* tetragonal Li2SrTa2O7(001) surface (space group I4/mmm): r²SCAN surface energy γ 0.89 J/m²
* tetragonal AgGaSnSe4 (space group I-4): r2SCAN+rVV10 enthalpy of formation -0.47 eV per atom